With HSE06 + Boltzmann transport with a constant mean free path, we obtain for Ta6Zn7 in R-3m (relaxed using the r2SCAN functional) (remark: not checked against measurements) a transverse orbital magnetoresistance Δρ/ρ (averaged over three axes, with field times mean free path at 100 T nm) of 4.3 %, a transverse orbital magnetoresistance Δρ/ρ (averaged over three axes, with field times mean free path at 1000 T nm) of 100 %, a longitudinal orbital magnetoresistance Δρ/ρ (averaged over three axes, with field times mean free path at 100 T nm) of 2.0 % and a longitudinal orbital magnetoresistance Δρ/ρ (averaged over three axes, with field times mean free path at 1000 T nm) of 31 %.

With r2SCAN-D4//ωB97X-D3(BJ), we obtain for the gas-phase dissociative ionization e⁻ + WO(NH2)2 → W(NH2)2⁺ + O + 2 e⁻ (remark: not checked against measurements) a thermochemical threshold energy at 0 K of 14.48 eV.